DFT results

compound, system, theory, remark, Ga 2p BE shift vs. mean Ga BE of the defect-free film [eV]
a-InGaZnO₄ at a low density of 4.75 g/cm³, "Ga atom (neighbours O at 1.83, 1.85, 1.85 and 1.85 Å; nearest metal Zn at 2.89 Å), non-defective cell, melt-quench realization 2", LAK ΔSCF on r²SCAN geometries, not checked against measurements; a learned potential made the glass, -0.13